We ran GGA-PBE on a two-dimensional (2D) nanosheet of MnP2SnS6 and found that its largest on-site spin moment is 4.056 Bohr magnetons. We ran PET-MAD-S 1.6 (machine-learned potential) on SnSi2C3 (Imm2, no. 44) and found that its Hill shear modulus is 145.7 GPa, its aggregate Young's modulus Y (VRH) is 347.4 GPa, its νH is 0.192, its HV (empirical estimate) is 22.00 GPa, its aggregate compressional wave velocity VP is 8.892 km s⁻¹ and its polycrystalline transverse sound velocity is 5.489 km s⁻¹. We ran r²SCAN on a neutral Ge interstitial in zinc-blende SiGe (F-43m) (32-atom cell, Ge-rich) and found that its formation energy is 4.1 eV. We ran HSE06@PBE on the (100) surface of SnSiO4 (Pmn21) (5.9 Å film) and found that its theoretical minimum direct band gap is 3.130 eV. We ran r2SCAN+D3(BJ) on a two-dimensional (2D) nanosheet of zirconium nitride bromide (Pmmn, no. 59) (thickness of 3 layers) and found that its directional harmonic mean hole mass ⟨1/mh*⟩⁻¹ is 0.527 mₑ. When CoFe (Cmmm, no. 65) is calculated with LDA (VWN), the near-Fermi-level density of states (DOS, window half-width ≈ 0.2 eV) is 1.024 states/eV per atom, the avg. Fermi velocity vF is 3.206 10⁵ m/s, the spin polarisation near the Fermi level is -61.03 % and the largest on-site spin moment is 2.477 Bohr magnetons. As measured, CoFe (Pm-3m) has an ordered moment of 2.8 μB (for Fe, ordered alloy, approximate, neutron diffraction and magnetization). When Co (Fm-3m) is calculated with GGA-PBE, the lattice constant a is 3.518 Å, the mass density is 8.990 g/cm^3, the average distance from each atom to its closest neighbor is 2.488 Å and the closest atom–atom distance is 2.488 Å. Experimentally, Co (Fm-3m) has a = 3.552 Å (α, fcc, phase stable above 400 C) and a density of 8.8 g/cm³ (fcc, 298 K). We ran GGA-PBE on a (0001)-oriented surface of InGaO3 (R-3, no. 148) (thickness t = 19.1 Å) and found that its γ_surf is 1.0 J/m^2.